Calculated properties

crystal  case  method  remark  result
a-GaZnO (Ga:Zn = 1:1)  Zn atom (neighbours O at 1.92, 1.98 and 1.99 Å; nearest metal Ga at 2.73 Å; 1.93 Å from the defect) at an O vacancy (charge +1; the missing O was bonded to 1 Ga and 3 Zn; nearest metals Zn at 1.9 Å, Zn at 1.9 Å, Ga at 2.0 Å, Zn at 2.1 Å and Zn at 3.7 Å)  LAK on r²SCAN geometries  not checked against measurements; a learned potential made the glass; the isotropic part lacks core polarization; this form is never the stable one in HSE06  isotropic ⁶⁷Zn hyperfine coupling 126 MHz; principal ⁶⁷Zn hyperfine value (smallest in size) 118 MHz; principal ⁶⁷Zn hyperfine value (middle in size) 121 MHz; principal ⁶⁷Zn hyperfine value (largest in size) 139 MHz
tetragonal P4mm KNbO3(001) slab between two Ir-terminated IrAl(001) contacts held at the same potential  single-domain NbO2-terminated slab, 17 cation layers thick, CsCl-type IrAl constrained to the slab's in-plane lattice, abrupt contacts  RPBE on r²SCAN+rVV10 geometries  the same calculation in HSE06 missed its lab check; the electrode is strained by up to 6.1%; sensitive to the k-mesh; carriers spilled into the film in r2SCAN+rVV10, so barriers and fields reflect a pinned band edge, not the interface  electron barrier (interface that the polarization points away from) 0.06 eV; electron barrier (interface that the polarization points toward) -0.52 eV; hole barrier (interface that the polarization points away from) 1.58 eV; hole barrier (interface that the polarization points toward) 2.16 eV
F_O in amorphous In-Ga-Zn-O (In:Ga:Zn = 1:2:1)  at an O site with original Ga–O bond lengths of 1.88, 1.93 and 1.98 Å  r²SCAN  a learned potential made the glass; not checked against measurements; one site in one model; in a larger cell the conduction band may take its electrons; includes a lasting rearrangement of the glass  transition level below conduction band (+1/-1) -1.16 eV
a-GaZnO (Ga:Zn = 2:1)  O atom (bonded to 2 Ga and 1 Zn; 1.61 Å from the defect) at interstitial H (charge -1; as a hydroxyl; nearest metals Ga at 2.4 Å, Ga at 2.4 Å, Ga at 2.5 Å, Ga at 2.5 Å and Ga at 2.6 Å)  r²SCAN  such values missed their lab check; a learned potential made the glass; metals trap two of the electrons, and in HSE06 such forms are almost never as stable as charge +1  quadrupole coupling C_Q of ¹⁷O 4.17 MHz; field-gradient asymmetry η 0.46